DFT results

crystal  theory  remark  nearest-neighbor W distance at the lowest-energy site [Å]  h_ad at the global-minimum site (zero at the clean surface's outermost atom) [Å]  Bader charge at the most stable site [e]  unsigned Hirshfeld spin moment of the adatom in its ground-state adsorption site [Bohr magnetons]
single Fe adatom on the bare W termination of WC(0001)  r²SCAN+rVV10  -  2.54  1.88  0.01  2.98
a single Hf adatom on W(100)  r²SCAN+rVV10  the slab's magnetism may be an artefact  2.73  1.58  0.66  0.02